Simulation summary

* Ta2Fe3Ga (space group P63/mmc), (20-21) surface: r²SCAN γ_surf 2.68 J/m2
* Mn₄RuAl₅ (310) (space group P4/m): r²SCAN γ_surf 1.80 J/m2
* silicon disulfide (210) (space group Fd-3m): r²SCAN γ_surf 0.36 J/m2
* Cu₆CdFe₂Sn₃S₁₂ (114) (space group I-4): r²SCAN (remark: may be polar) γ_surf 0.46 J/m2
* Fe₅Ga₂Si (101) (space group P4/mmm): r²SCAN γ_surf 1.71 J/m2
* Tm2Zn17 (space group R-3m), (21-31) surface: r²SCAN γ_surf 1.30 J/m2
* scandium aluminate (2-1-13) (space group R-3): r²SCAN γ_surf 1.54 J/m2
* Ti₅VC₃ (010) (space group C2/m): r²SCAN γ_surf 2.70 J/m2